DFT results

BaNiSi (P4/nmm), (100) surface, 4.0 Å film by GGA-PBEsol => surface formation energy 0.87 J/m^2
Ba1 Pd1 Zn2(11-20) (R3m, #160), 4.4 Å slab by HSE (remark: doubtful: it includes the strain energy of another functional's geometry) => surface formation energy 0.66 J/m^2
As2 Ga2 In1 Sb1(100) (I-4m2, #119), 8.4 Å slab by HSE (remark: doubtful: it includes the strain energy of another functional's geometry) => surface formation energy 0.53 J/m^2
KLiZnO2 (C2/m), (110) surface, 9.4 Å film by HISS (remark: doubtful: it includes the strain energy of another functional's geometry) => surface formation energy 0.99 J/m^2
KRhF6 (R-3m), (11-20) surface, 7.5 Å film by GGA-PBEsol => surface formation energy 0.07 J/m^2
Ag1 Co3 Nb2(010) (Ama2, #40), 12.4 Å slab by PET-OMat-S (machine-learned potential) => surface formation energy 1.89 J/m^2
Pt3Ni2Al (Cmmm), (010) surface, 17.4 Å film by PET-OMat-S (machine-learned potential) => surface formation energy 1.88 J/m^2
Au1 Ge2 Zr2(100) (P4/mbm, #127), 13.6 Å slab by HISS (remark: doubtful: it includes the strain energy of another functional's geometry) => surface formation energy 1.72 J/m^2
Au2 In1 Zn2(101) (I4/mmm, #139), 10.7 Å slab by HSE (remark: doubtful: it includes the strain energy of another functional's geometry) => surface formation energy 0.77 J/m^2
B2 C1 U1(001) (Pmma, #51), 4.1 Å slab by r²SCAN => surface formation energy 3.10 J/m^2
mitrofanovite Pt3Te4(11-20), 4.0 Å slab by r²SCAN => surface formation energy 0.73 J/m^2
Ca1 Mg1 Sc2 Zn4(10-10) (R-3m, #166), 4.1 Å slab by GGA-PBEsol => surface formation energy 1.20 J/m^2